the reaction CH3OH* → CH2OH* + H* on Ru(0001) precovered with 0.6 cymene per nm² (1.59 nm² cell, cymene: p-cymene) was studied in r²SCAN+rVV10//rev-vdW-DF2 (remark: the same calculation in rev-vdW-DF2 missed its lab check on clean surfaces' barriers; any barrier to entering the layer is left out), where its E_TS relative to the gas-phase reactant equals -0.17 eV.